hydroxylated m-ZrO2(001) (7.5 bridging OH nm⁻²) after exchange of 5.6 OH nm⁻² for Br, 1.07 nm² cell | RPBE//r2SCAN+rVV10 | shift of the vacuum level from the unmodified surface (against the potential deep in the slab): 1.50 eV
amorphous 1:4:1 indium-gallium-zinc oxide, O atom (bonded to 1 In and 2 Ga at 1.88 to 2.05 Å), defect-free, quenched sample 3 | r²SCAN (remark: such values missed their lab check; a learned potential made the glass) | quadrupole coupling C_Q of ¹⁷O: 5.16 MHz | field-gradient asymmetry η: 0.34
A-type lanthanum(III) oxide, copper incorporated on the lanthanum sublattice, net spin 0 μB at charge 0 and 1 μB at charge -1 | DD-r2SCAN (remark: it has rearranged away from the named sites) | mass-weighted displacement ΔQ between the charge states (0/-1): 2.45 amu^½ Å | largest displacement of an atom between the charge states (0/-1): 0.27 Å
transition state of the gas-phase ligand exchange Ir(Me-amd)(CO)2 + SiH3N(CH3)2 → Ir(N(CH3)2)(CO)2 + SiH3N(C(CH3)(NCH3))(CH3), singlet path, step 1 of 2; Me-amd: N,N'-dimethylacetamidinate | ωB97X-D3(BJ) | magnitude of the imaginary frequency: 56 cm-1 | total Hirshfeld charge on the first reactant's atoms: -0.09 e
OH/H-terminated Ge(100)-(2×1) (one of each per dimer, all OH on the same side of the dimer row), N atom (in C6H18N3Ti; bonded to 2 C and Ti; accepting an H bond from O; one of 3 alike) of the adsorbed product of the step O-H* + Ti(NMe2)4 → O-Ti(NMe2)3* + HNMe2, coverage 0.78 per nm² | r2SCAN on r2SCAN+rVV10 geometries (remark: the product may have lower forms) | Bader charge of N (ground state): -1.27 e | Bader charge of N (with the core hole, counting its charge): -1.20 e | adsorbate's gain of Bader electrons with the core hole (which overstates the charge transfer): 0.18 | range of the initial-state N 1s shifts over the like atoms (highest less lowest): 0.06 eV
c-indium sesquioxide, erbium incorporated on the indium sublattice, C2-symmetric In site, charge +2 | GGA-PBEsol | distance from Er to O (the 2 nearest O): 2.18 Å | stretching force constant between Er and O (the 2 nearest O): 7.2 eV/Å² | distance from Er to O (the 3rd to 4th nearest O): 2.19 Å | stretching force constant between Er and O (the 3rd to 4th nearest O): 5.8 eV/Å² | distance from Er to O (the 5th to 6th nearest O): 2.20 Å | stretching force constant between Er and O (the 5th to 6th nearest O): 7.3 eV/Å²
intermediate of the gas-phase ligand exchange Ru(acac)3 + BH3 → RuH(acac)2 + BH2OC(CH3)(CHC(CH3)(O)), doublet, with both the old and the new bonds; acac: acetylacetonate | PW6B95-D3(BJ)//ωB97X-D3(BJ) (remark: not checked against measurements) | enthalpy at 298 K relative to the separated reactants: -76.0 kJ/mol
In-Ga-O in the amorphous phase (In:Ga at. ratio 2:1), O atom (neighbours Ga at 1.90 Å (which has 4 O), In at 2.12 Å (6 O), In at 2.17 Å (6 O), In at 2.26 Å (6 O)), defect-free, quenched sample 6, 1 eV broadening, energy scale calibrated to ZnO's measured peak | r2SCAN with a full core hole (remark: such values missed their lab check; a learned potential made the glass) | onset of the O K-edge absorption (where the cross-section reaches 0.25 Mb): 532.81 eV | centroid of the O K-edge absorption (over 528 to 548 eV): 538.57 eV | peak energy of the O K-edge absorption (1st of 3 peaks): 534.3 eV | peak energy of the O K-edge absorption (2nd of 3 peaks): 538.2 eV | peak energy of the O K-edge absorption (3rd of 3 peaks): 543.9 eV
In-Ga-O in the amorphous phase (In:Ga at. ratio 1:5), O atom (neighbours Ga at 1.87 Å (which has 5 O), Ga at 1.94 Å (5 O), In at 2.08 Å (5 O)), defect-free, quenched sample 6 | r²SCAN (remark: not checked against measurements; a learned potential made the glass) | initial-state O 1s binding-energy shift (relative to its element's mean in the defect-free film): -0.44 eV
Ni2Al3 in P-3m1, chlorine interstitial, another low site, Cl takes a site of Ni and pushes that atom out, Cl next to 4 Al, host Ni displaced off the lattice sites, 0.69 Å from the nearest ideal Ni site | r2SCAN+rVV10 on rescaled r2SCAN geometries (remark: not checked against measurements; the lowest interstitial has a host atom off its site, which may take a high barrier to reach) | relative energy (above r2SCAN's most stable site, which has Cl next to 4 Al, host Ni displaced off the lattice sites; without zero-point energy): 0.01 eV
Al3Ir in P63/mmc, free-standing 1.49 nm thick (11-20) film, 7 atomic layers, 300 K, current along [1-100] | r²SCAN (remark: not checked against measurements) | ballistic conductance per width: 6.68 G₀/nm | ballistic conductance per cross-sectional area: 0.346 ×10¹⁵ S/m² | ratio to the bulk's ballistic conductance per area: 1.48 | ratio to the bulk's conductivity (at the same constant relaxation time): 1.62
amorphous 3:2:1 indium-gallium-zinc oxide, Ga atom (bonded to 4 O; 3.49 Å from the defect) at an O vacancy (charge 0; the missing O was bonded to 1 In, 2 Ga and 1 Zn; nearest metals Ga at 1.8 Å, In at 1.8 Å, Zn at 2.5 Å, Ga at 2.5 Å and Ga at 3.5 Å) | r²SCAN (remark: not checked against measurements; a learned potential made the glass; with the core hole its sign may differ) | initial-state Ga 1s binding-energy shift (relative to its element's mean in the defect-free film): 0.33 eV | initial-state Ga 1s binding-energy shift (relative to the same atom without the defect): 0.20 eV
surface step SiHCl3* → SiCl3* + H* on the Ni termination of δ-Ni2Si(100) (cell axes b < a < c) covered beforehand with 2.9 PF3 per nm², 1.05 nm² cell | optB88-vdW//rev-vdW-DF2 (remark: not checked against measurements; the layer rearranges into a higher form than its reference, and a lower one may exist; an adsorbed state may be short-lived; it may split as it lands) | reaction energy (each species adsorbed separately): -0.49 eV
amorphous In-Zn oxide (In:Zn = 1:5), Zn atom (bonded to 4 O; 3.85 Å from the defect) at an O vacancy with one H 2.2 Å away (charge -1; as H on metal; the missing O was bonded to 4 Zn; the metals nearest to the vacant site are Zn at 1.6 Å, Zn at 1.6 Å, Zn at 1.9 Å, Zn at 2.3 Å and Zn at 3.4 Å) | LAK on r2SCAN geometries (remark: such values missed their lab check; a learned potential made the glass; it may ionize in a larger cell; metals trap two of the electrons, and in HSE06 such forms are almost never as stable as charge +1) | quadrupole coupling C_Q of ⁶⁷Zn: 26.0 MHz
splitting of Zn(C2H5)2* into co-products Zn(C2H5)* and C2H5* on the (110) face of tungsten | rev-vdW-DF2 (remark: this method missed its lab check; it probably has a faster way to split) | activation barrier from the adsorbed reactant: 0.02 eV | energy of the transition state relative to the gas-phase reactant: -1.80 eV
SiO2 on Si(001) (model 3), Si atom (bonded to 4 Si at 2.39 to 2.56 Å; 1.9 Å from the defect's centre; 3.5 Å into the Si from the interface) at a Si vacancy with added H (charge +1; 3.1 Å into the Si from the interface) in a stack | PBEsol ΔSCF on HSE06 geometries (remark: atoms' shifts narrowly missed their lab check; one small model of the interface; atoms move off their sites; the frozen core made Si's shifts 12% too large in test molecules) | core-level Si 2p binding-energy shift (relative to the same atom without the defect): 0.44 eV | initial-state part of the Si 2p shift (relative to the same atom without the defect): 0.83 eV | final-state (screening) part of the Si 2p shift (relative to the same atom without the defect): -0.39 eV
magnesia (MgO), carbon incorporated on the oxygen sublattice, net spin 1 μB at charge +5 and 0 μB at charge +4 | HISS (remark: it has rearranged away from the named sites; one charge is never the lowest (negative U); an unsure charge correction; such values missed their lab check) | relaxation energy (charge +5, from the geometry of charge +4): 1.85 eV | Huang Rhys factor (charge +5, from the geometry of charge +4): 23 | effective phonon energy (charge +5, along the +5/+4 configuration coordinate): 78 meV | relaxation energy (charge +4, from the geometry of charge +5): 1.89 eV | Huang Rhys factor (charge +4, from the geometry of charge +5): 23 | effective phonon energy (charge +4, along the +5/+4 configuration coordinate): 81 meV
α-quartz silicon dioxide, complex formed by arsenic incorporated on the silicon sublattice and gallium incorporated on the silicon sublattice, in its lowest form at each charge | HSE (remark: not checked against measurements) | relaxation volume (charge 0): 3.8 Å³ | slope of the formation energy with tensile biaxial strain in the (001) plane (charge 0): -12 meV/% | slope of the formation energy with tensile strain under uniaxial stress along [100] (charge 0, minimum over orientations): -20 meV/% | slope of the formation energy with tensile strain under uniaxial stress along [100] (charge 0, maximum over orientations): 15 meV/%
InAlP2 in P-4m2, Cr on Al's site | r²SCAN | unpaired electrons (charge +1): 2 | unpaired electrons (charge 0): 3 | unpaired electrons (charge -1): 4 | unpaired electrons (charge -2): 5 | local moment on the Cr atom (charge +1, in its PAW sphere): 2.32 μB | local moment on the Cr atom (charge 0, in its PAW sphere): 2.78 μB
gas-phase dissociative ionization e⁻ + guan → (CH3)2CHNCNCH(CH3)2 + NMe2⁺ (rearranged) + 2 e⁻, parent molecule: the neutral radical of the N,N'-diisopropyl-2-dimethylamidoguanidinato ligand | B2GP-PLYP-D3(BJ)//ωB97X-D3(BJ) (remark: not checked against measurements) | thermochemical threshold energy at 0 K: 6.29 eV
hydroxylated monoclinic HfO2(-111) surface (2.3 terminal OH/nm², 2.3 bridging OH/nm²), surface O atom (bonded to H and Hf, and to Ga of the adsorbate; 0.1 Å above the adsorbate-free surface's top heavy atom) beside the adsorbed product of the step O-H* + GaEt3 → O-GaEt2* + C2H6, coverage 0.76 per nm² | r2SCAN ΔSCF on r2SCAN+rVV10 geometries (remark: its lab check passed, but had no case like this; the product may have lower forms) | core-level O 1s binding energy (from the vacuum level of the adsorbate-free surface, calibrated to one measured line): 536.78 eV | core-level O 1s binding-energy shift (relative to the substrate's own line): 1.58 eV | initial-state part of the O 1s shift (relative to the substrate's own line): 0.57 eV | final-state (screening) part of the O 1s shift (relative to the substrate's own line): 1.01 eV
diamond cubic Si in Fd-3m, interstitial Mg, charge +1, spin 1/2, about Td symmetry, nucleus: Si with 4 Si at 2.36 to 2.43 Å and 1 Mg at 2.78 Å, 2.78 Å from the atom with the most spin, mean of 6 alike | HSE (remark: probably depends on the cell's size; sensitive to the k-mesh; rough, as it's sensitive to the k-mesh; the isotropic part lacks core polarization) | isotropic ²⁹Si hyperfine coupling a: -14.8 MHz | axial ²⁹Si hyperfine coupling b (A∥ = a + 2b): 0.26 MHz
ordered ZnSe0.25S0.75 in P-43m, tantalum interstitial, an ordered alloy | HSE (remark: a lower state may be missing; this method missed its lab check on levels) | zero phonon line (hole capture at charge +1): 2.20 eV | relaxation energy (hole capture at charge +1): 0.85 eV | mean phonon energy (hole capture at charge +1): 19 meV | lower bound on the Huang Rhys factor (hole capture at charge +1): 43.7 | classical barrier to nonradiative capture (hole capture at charge +1): 0.54 eV | emission peak if radiative (hole capture at charge +1): 1.35 eV
the gas-phase protolysis Al(CH3)ClF + HF → AlClF2 + CH4 | ωB97M-V//ωB97X-D3(BJ) | Eckart tunneling factor at the highest transition state (100 °C): 1 | Eckart tunneling factor at the highest transition state (200 °C): 1 | Eckart tunneling factor at the highest transition state (300 °C): 1 | Eckart tunneling factor at the highest transition state (400 °C): 1
pyridine adsorbed on the clean Re(0001) surface, coverage 0.95 per nm², intact | vdW-DF2 (remark: the same calculation in r2SCAN+rVV10 missed its lab check) | adsorption energy (negative if bound): -0.50 eV
cassiterite (stannic oxide), nitrogen incorporated on the oxygen sublattice, net spin 1 μB at charge +4 and 2 μB at charge +3, in a metastable form at charge +3 | r²SCAN (remark: it has rearranged away from the named sites; the same atoms are lower as another defect; one charge is never the lowest (negative U); such barriers missed their lab check, and real ones can be far lower) | classical capture barrier from the configuration-coordinate curves (hole capture at charge +3): 0.08 eV
Sn-decorated Σ9 (114)[1-10] symmetric tilt grain boundary in fcc Rh, substituting for Rh, 0.82 solute atoms per nm² | PBEsol + Landauer transport (remark: the same calculation in r2SCAN missed its lab check on pure metals' clean boundaries; may not be converged) | specific resistance added to the clean boundary's: 0.050 fΩ m² | specific resistance: 0.469 fΩ m² | mean electron reflection probability: 52.5 % | Landauer conductance per area: 1.119 ×10¹⁵ S/m²
InP (111)A (clean, 2x2 reconstruction), reaction Sb2(g) → Sb2* (adsorption of a growth species), 1.80 nm² cell | RPBE//r2SCAN+rVV10 (remark: not checked against measurements) | adsorption energy (negative if bound): -1.22 eV
cleavage of the Nb–O bond by aqueous F⁻ in the NbO(OH)2-ONbO(OH)2 cluster model of Nb2O5, 3 further explicit waters, etchant at 1 mol/L, a path on which the metal first binds the new group | ωB97M-V/C-PCM//B3LYP-D4 (remark: this method missed its lab check; rough, as its top isn't a saddle; the metal has fewer neighbors than in many solids, so may react far more easily than its film; the metal may hold too few waters; ωB97M-V's barriers on metals are below measured ones; forms with a further bridge, which can be much lower, were left out) | Gibbs energy barrier at 25 °C (largest rise from the reactants or any minimum reached first): 55.8 kJ/mol | log10 of the Eyring rate per bond in s⁻¹ (25 °C, 1 mol/L of etchant): 3.0
C diffusion along the Σ13 (431)[-111] symmetric tilt grain boundary in bcc Mo | RPBE (remark: the same calculation in r2SCAN missed its lab check) | migration barrier of the interstitial C (along [-111]): 0.65 eV | migration barrier of the interstitial C (along [2-57]): 1.55 eV
a-Al2O3 with F coverage of 7.2 nm⁻², surface Al atom (bonded to 2 F and 2 O, and to N of the adsorbate; 0.8 Å below the adsorbate-free surface's top heavy atom) beside intact adsorbed SiMe2(NMe2)2, coverage 0.90 per nm² | HSE06 ΔSCF on r2SCAN+rVV10 geometries (remark: its lab check passed, but had no case like this; one small patch, and a learned potential made the glass; the surface is metastable, as it has a lower form; its calibration, in a metal, may not carry over) | core-level Al 2p3/2 binding energy (from the vacuum level of the adsorbate-free surface, calibrated to one measured line): 81.25 eV
amorphous 10:1:1 indium-gallium-zinc oxide, H atom (neighbours In at 1.84 Å (which has 5 O), In at 2.24 Å (4 O); nearest O at 2.68 and 2.77 Å) at an O vacancy holding one H (charge -1; as H on metal; the missing O was bonded to 3 In; nearest metals In at 1.8 Å, In at 2.2 Å, In at 2.2 Å, In at 2.9 Å and In at 3.6 Å) | r²SCAN (remark: such values missed their lab check, which had only other elements; a learned potential made the glass; it may ionize in a larger cell; metals trap two of the electrons, and in HSE06 such forms are almost never as stable as charge +1) | quadrupole coupling C_Q of ²H: 0.039 MHz | field-gradient asymmetry η: 0.48